CaSnSr [Pnma] by HSE06 => calculated electronic band gap 0.68 eV
Mg₃O₄Zn [Pm3̄m] by HSEsol => calculated Eg^dir 5.195 eV